Relaxed structures from a DFT study of Mn on Ga's site next to interstitial N in GaN (P63mc)

They can include metastable forms, forms that only their symmetry keeps from distorting, and reference structures, such as a clean host or a free molecule. Many lattices were held, and may come from another functional. Learned potentials proposed many of the starting structures, and made any amorphous part.

A supercell with the defect (77 Ga, 1 Mn and 79 N atoms, net moment 5 μB), relaxed in HSE06:
157
Lattice="11.1438 -2.7574 5.1846 -1.592 -8.2721 10.3692 6.3679 -5.5148 -10.3692" pbc="T T T"
N 7.972 -6.444 -8.419
Ga 6.37 -7.34 -7.795
N 9.55 -7.36 -5.83
N 12.723 -7.353 -5.825
N 6.374 -7.341 -5.842
N 4.763 -4.604 -5.819
Ga 6.405 -9.176 -5.243
Ga 4.785 -6.435 -5.189
Ga 7.966 -6.433 -5.193
Ga 11.138 -6.439 -5.191
N 6.438 -9.171 -3.298
N 9.582 -9.19 -3.243
N 12.75 -9.191 -3.237
N 15.919 -9.192 -3.239
N 4.781 -6.449 -3.228
N 7.971 -6.434 -3.236
N 11.148 -6.433 -3.235
N 3.187 -3.692 -3.226
N 6.362 -3.68 -3.244
Ga 4.856 -10.129 -2.823
Ga 8.002 -10.115 -2.611
Ga 11.167 -10.111 -2.598
Ga 14.338 -10.11 -2.599
Ga 6.384 -7.352 -2.612
Ga 9.562 -7.355 -2.6
Ga 12.743 -7.354 -2.6
Ga 15.929 -7.348 -2.601
Ga 4.781 -4.605 -2.597
Ga 7.953 -4.594 -2.606
N 5.257 -10.242 -0.883
N 6.477 -12.968 -0.669
N 8.072 -10.123 -0.657
N 6.386 -7.34 -0.652
N 7.963 -4.592 -0.651
N 11.19 -10.118 -0.644
N 14.344 -10.118 -0.639
N 9.564 -7.354 -0.643
N 12.739 -7.358 -0.641
N 3.152 -7.318 -0.632
N 4.787 -4.62 -0.641
N 11.141 -4.599 -0.643
N 3.212 -1.874 -0.645
N 4.136 -10.29 -0.231
Mn 4.861 -12.022 -0.045
Ga 7.987 -11.972 -0.014
Ga 11.163 -11.955 -0.004
Ga 14.332 -11.951 -0.012
Ga 9.625 -9.191 -0.001
Ga 12.761 -9.193 0
Ga 6.588 -9.124 0.013
Ga 4.778 -6.448 0.01
Ga 7.983 -6.413 -0.007
Ga 11.153 -6.433 -0.004
Ga 14.328 -6.445 0.008
Ga 3.199 -3.693 -0.006
Ga 6.371 -3.682 -0.005
Ga 9.553 -3.679 -0.008
Ga 1.618 -0.962 -0.003
N 9.558 -14.711 1.947
N 7.965 -11.951 1.942
N 11.15 -11.948 1.949
N 6.363 -9.193 1.927
N 1.58 -6.422 1.95
N 7.958 -6.441 1.945
N 11.144 -6.442 1.949
N 3.194 -3.683 1.947
N 6.374 -3.679 1.948
N 9.553 -3.691 1.937
N 4.789 -11.961 2.019
N 14.352 -11.967 1.97
N 9.555 -9.194 1.952
N 12.743 -9.202 1.958
N 3.106 -9.141 2.047
N 4.771 -6.439 1.959
Ga 6.369 -12.871 2.592
Ga 9.549 -12.873 2.579
Ga 12.732 -12.873 2.603
Ga 4.742 -10.119 2.557
Ga 7.959 -10.123 2.588
Ga 11.144 -10.115 2.594
Ga 14.334 -10.12 2.595
Ga 6.365 -7.355 2.592
Ga 9.551 -7.355 2.588
Ga 12.735 -7.357 2.588
Ga 3.169 -7.313 2.64
Ga 1.596 -4.585 2.578
Ga 4.785 -4.595 2.59
Ga 7.963 -4.6 2.591
Ga 11.144 -4.601 2.589
Ga 3.191 -1.843 2.586
Ga 6.372 -1.839 2.593
N 14.264 -15.679 4.505
N 9.492 -12.876 4.532
N 4.764 -10.101 4.531
N 7.946 -10.109 4.539
N 11.123 -10.103 4.55
N 6.364 -7.359 4.541
N 9.545 -7.352 4.542
N 12.727 -7.334 4.541
N 1.613 -4.6 4.526
N 4.786 -4.599 4.541
N 7.952 -4.617 4.54
N 11.144 -4.602 4.541
N 6.357 -12.874 4.551
N 12.595 -12.856 4.55
N 1.58 -10.121 4.57
N 3.185 -7.339 4.575
Ga 12.744 -14.709 5.178
Ga 4.764 -11.946 5.159
Ga 7.926 -11.948 5.18
Ga 11.036 -11.945 5.188
Ga 3.179 -9.19 5.18
Ga 6.351 -9.194 5.176
Ga 9.531 -9.183 5.181
Ga 12.696 -9.144 5.184
Ga 1.59 -6.429 5.187
Ga 4.783 -6.43 5.192
Ga 7.953 -6.44 5.182
Ga 11.132 -6.425 5.181
Ga 3.2 -3.678 5.174
Ga 6.377 -3.674 5.176
Ga 9.543 -3.681 5.171
Ga 13.979 -11.782 5.33
N 12.736 -14.699 7.138
N 7.95 -11.947 7.132
N 11.115 -11.946 7.14
N 3.183 -9.196 7.135
N 6.362 -9.193 7.13
N 9.544 -9.189 7.136
N 1.601 -6.434 7.134
N 4.786 -6.435 7.141
N 7.961 -6.437 7.138
N 11.142 -6.43 7.137
Ga 9.533 -12.871 7.777
Ga 12.689 -12.881 7.817
Ga 1.596 -10.122 7.774
Ga 4.773 -10.117 7.769
Ga 7.95 -10.112 7.765
Ga 11.137 -10.11 7.77
Ga 0.022 -7.378 7.776
Ga 3.194 -7.36 7.774
Ga 6.373 -7.358 7.774
Ga 9.552 -7.352 7.772
N 4.785 -10.121 9.723
N 7.957 -10.117 9.715
N 11.156 -10.12 9.719
N 3.221 -7.366 9.725
N 6.385 -7.36 9.729
N 9.567 -7.358 9.736
Ga 9.556 -9.22 10.332
Ga 11.138 -11.955 10.373
Ga 3.195 -9.202 10.361
Ga 6.371 -9.196 10.365
N 11.147 -11.968 12.315
N 6.368 -9.187 12.315
N 9.563 -9.232 12.283
Ga 7.95 -10.126 12.957

A supercell with the defect (77 Ga, 1 Mn and 79 N atoms, net moment 3 μB), relaxed in HSE06:
157
Lattice="11.1438 -2.7574 5.1846 -1.592 -8.2721 10.3692 6.3679 -5.5148 -10.3692" pbc="T T T"
N 8.037 -6.536 -8.415
Ga 6.377 -7.334 -7.776
N 9.555 -7.365 -5.821
N 12.721 -7.357 -5.827
N 6.366 -7.344 -5.824
N 4.749 -4.601 -5.8
Ga 6.372 -9.188 -5.189
Ga 7.961 -6.459 -5.164
Ga 4.771 -6.445 -5.171
Ga 11.142 -6.44 -5.183
N 6.368 -3.678 -3.258
N 6.381 -9.188 -3.242
N 9.551 -9.196 -3.225
N 12.728 -9.191 -3.228
N 15.917 -9.165 -3.227
N 4.775 -6.438 -3.225
N 7.947 -6.437 -3.223
N 11.095 -6.429 -3.232
N 3.182 -3.677 -3.222
Ga 4.784 -10.099 -2.6
Ga 7.958 -10.117 -2.589
Ga 11.14 -10.118 -2.59
Ga 14.32 -10.117 -2.597
Ga 6.36 -7.361 -2.582
Ga 9.529 -7.36 -2.583
Ga 12.658 -7.354 -2.586
Ga 4.779 -4.597 -2.6
Ga 7.953 -4.595 -2.597
Ga 15.688 -7.385 -2.529
N 6.449 -12.913 -0.703
N 4.77 -10.035 -0.68
N 7.961 -10.119 -0.631
N 11.145 -10.112 -0.637
N 14.326 -10.107 -0.643
N 6.376 -7.35 -0.631
N 9.548 -7.359 -0.632
N 12.722 -7.353 -0.633
N 3.171 -7.332 -0.64
N 4.788 -4.602 -0.647
N 7.964 -4.597 -0.646
N 11.141 -4.6 -0.642
N 3.205 -1.858 -0.639
Mn 4.808 -11.966 -0.043
Ga 7.978 -11.968 -0.011
Ga 11.163 -11.951 -0.003
Ga 14.333 -11.947 -0.006
Ga 3.187 -9.181 -0.009
Ga 6.357 -9.201 -0.01
Ga 9.549 -9.198 0.004
Ga 12.733 -9.191 0.002
Ga 4.777 -6.44 -0.006
Ga 7.96 -6.433 0
Ga 11.133 -6.433 0.008
Ga 14.302 -6.422 0.021
Ga 3.196 -3.69 -0.009
Ga 6.375 -3.681 -0.003
Ga 9.553 -3.677 -0.005
Ga 1.615 -0.923 -0.011
N 5.351 -12.284 1.63
N 11.199 -11.943 1.95
N 14.34 -11.94 1.94
N 1.559 -6.399 1.949
N 3.209 -3.724 1.946
N 9.557 -3.686 1.942
N 9.581 -14.723 1.953
N 8.089 -11.967 1.956
N 4.261 -11.652 1.956
N 6.354 -9.211 1.961
N 9.547 -9.196 1.958
N 12.735 -9.186 1.954
N 3.107 -9.096 1.951
N 4.782 -6.446 1.952
N 7.964 -6.439 1.954
N 11.141 -6.434 1.959
N 6.382 -3.687 1.951
Ga 9.654 -12.885 2.596
Ga 12.772 -12.872 2.593
Ga 7.963 -10.131 2.595
Ga 11.149 -10.109 2.591
Ga 14.324 -10.109 2.595
Ga 6.379 -7.353 2.589
Ga 9.554 -7.358 2.594
Ga 12.732 -7.351 2.596
Ga 3.147 -7.287 2.592
Ga 1.582 -4.574 2.587
Ga 4.8 -4.616 2.593
Ga 7.972 -4.599 2.595
Ga 11.147 -4.592 2.593
Ga 3.248 -1.916 2.594
Ga 6.394 -1.851 2.592
Ga 6.699 -13.059 2.681
Ga 4.692 -9.896 2.655
N 14.261 -15.653 4.503
N 12.737 -12.865 4.548
N 1.589 -10.109 4.544
N 7.958 -10.115 4.549
N 11.14 -10.108 4.545
N 6.369 -7.358 4.544
N 9.553 -7.352 4.547
N 3.181 -7.342 4.545
N 12.732 -7.344 4.547
N 1.594 -4.586 4.539
N 4.781 -4.601 4.547
N 7.959 -4.606 4.549
N 6.391 -12.882 4.558
N 9.563 -12.873 4.55
N 4.768 -10.087 4.568
N 11.148 -4.587 4.551
Ga 12.731 -14.709 5.175
Ga 4.771 -11.947 5.153
Ga 7.983 -11.941 5.205
Ga 11.152 -11.945 5.187
Ga 3.162 -9.175 5.202
Ga 6.377 -9.187 5.196
Ga 9.552 -9.188 5.182
Ga 12.727 -9.18 5.181
Ga 1.59 -6.423 5.18
Ga 4.779 -6.435 5.185
Ga 7.961 -6.435 5.181
Ga 11.142 -6.422 5.183
Ga 3.19 -3.687 5.191
Ga 6.372 -3.676 5.183
Ga 9.55 -3.658 5.171
N 12.611 -14.686 7.136
N 7.952 -11.943 7.145
N 11.116 -11.932 7.139
N 3.181 -9.191 7.144
N 6.368 -9.191 7.141
N 9.542 -9.181 7.135
N 1.605 -6.431 7.125
N 4.78 -6.437 7.136
N 7.96 -6.432 7.135
N 11.135 -6.412 7.138
Ga 9.538 -12.867 7.778
Ga 12.701 -12.847 7.773
Ga 1.591 -10.111 7.783
Ga 4.775 -10.115 7.769
Ga 7.959 -10.105 7.781
Ga 11.129 -10.097 7.776
Ga 0.015 -7.361 7.751
Ga 3.188 -7.352 7.779
Ga 6.37 -7.353 7.775
Ga 9.552 -7.345 7.774
N 4.787 -10.12 9.721
N 7.965 -10.11 9.729
N 11.144 -10.107 9.728
N 3.215 -7.361 9.728
N 6.381 -7.355 9.722
N 9.558 -7.349 9.725
Ga 11.137 -11.947 10.362
Ga 3.198 -9.199 10.363
Ga 6.372 -9.191 10.361
Ga 9.553 -9.187 10.37
N 11.147 -11.961 12.308
N 6.375 -9.188 12.308
N 9.558 -9.19 12.319
Ga 7.958 -10.117 12.952
